Calculated properties

O vacancy with 2 N in place of 2 O beside it near the interface of amorphous HfO$_{2}$ on amorphous SiO$_{2}$, distance from interface 1 into the amorphous HfO$_{2}$: 1.2 Å by TASK (remark: one site in one model; a metastable level in HSE06; involves a charge at which two N have bonded as N2 or its anion; the defect moves or rebonds away from this site; includes a wider rearrangement of the stack; the same calculation in HSE06 missed its lab check) -> +3/+2 trap level above the valence band edge of amorphous HfO$_{2}$ 2.18 eV, +2/+1 trap level above the valence band edge of amorphous HfO$_{2}$ 2.30 eV